DFT results

crystal, symmetry, method, theoretical band gap [eV]
Ti4MoIr3, I4/mmm, DFT-PBEsol, 0.00
LaPd2Ga, R-3m, DFT-PBEsol, 0.00